DFT results

* monoclinic HfO2(-111), initially bare, with O replaced by 2 F at 0.8 per nm², recoil ejection of F from the surface, outermost F atom with 3 F-Hf bonds to the surface, recoil along the outward surface normal, 1.31 nm² cell, 0 K: r²SCAN molecular dynamics (remark: not checked against measurements; it probably comes clear as an ion, and the cost of making it neutral is counted) Eth for recoil ejection 7.77 eV, threshold recoil energy / frozen-atom removal energy 1.11
* F-substituted monolayer MoS2 (2.9 F per nm² on S sites), recoil ejection of MoF from the surface, MoF kicked as a unit along the outward surface normal, shared ligands included, bound by 5 Mo-S and 1 F-Mo bonds, Mo 1.53 Å below the topmost atom, 1.40 nm² supercell, T = 0 K: r²SCAN molecular dynamics (remark: not checked against measurements; it probably has to squeeze past another atom; the threshold for a recoil of one of its atoms alone could be quite different) Eth for recoil ejection 13.9 eV, threshold recoil energy / frozen-atom removal energy 1.25
* TiN (100) (bare starting surface, added fluorine coverage 11.2 nm⁻²), recoil ejection of TiF from the surface, outward momentum normal to the surface imparted to the entire TiF moiety, attached via 5 Ti–N bonds with its Ti lying 1.76 Å beneath the topmost atom, 0.71 nm² simulation cell, 0 K: r²SCAN molecular dynamics (remark: not checked against measurements; the threshold for a recoil of one of its atoms alone could be quite different) Eth for recoil ejection 9.63 eV, threshold recoil energy / frozen-atom removal energy 1.16